With DFT-r2SCAN, we obtain for Mn4Fe2PbSn [P-4m2] (remark: not the ground state) a calculated band gap of 0.0 eV. Calculations on Mo2WNi3AlGe2 [Pm] with SevenNet-0 (machine-learned potential) (remark: doubtful: it relaxed to a cell whose proportions differ from the given one's by over 8%) yield a shear modulus (Hill average) of 47.23 GPa, a Young's modulus (Hill average) of 131.3 GPa, a Poisson's ratio (Hill average) of 0.390, a longitudinal speed of sound in a polycrystal of 5.174 km/s, a transverse speed of sound in a polycrystal of 2.202 km/s and an elastic Debye temperature of 309.6 K.